First-principles data

bare a-HfO$_2$, reaction [C2H6N]* + Ru(tmm)(CO)3 → [C2H6N]Ru(tmm)(CO)2* + CO (Ru(tmm)(CO)3 = tricarbonyl(trimethylenemethane)ruthenium) at a full inhibitor layer of (dimethylamino)trimethylsilane (bound by SiMe3(NMe2) → SiC3H9* + C2H6N*; 0.8 per nm²), 1.19 nm² cell by r²SCAN+rVV10 (remark: an unconfirmed saddle; one patch of a glass that a learned potential made) → net Bader charge of the reacting N atom at the TS -1.23 e, net Bader charge of the reacting Ru atom at the TS 0.86 e, net Bader charge of the reacting C atom at the TS 1.18 e
NH-covered TiN(111) with one group on every site that the next nitrogen layer would occupy, reaction Ru(dmbd)(CO)3 → Ru(dmbd)(CO)2* + CO (Ru(dmbd)(CO)3 = tricarbonyl(2,3-dimethylbutadiene)ruthenium), 0.93 nm² cell by r²SCAN+rVV10 (remark: the saddle may be that of another motion) → net Bader charge of the reacting N atom at the TS -1.46 e, net Bader charge of the reacting H atom at the TS 0.38 e, net Bader charge of the reacting Ru atom at the TS 0.71 e, net Bader charge of the reacting C atom at the TS 1.16 e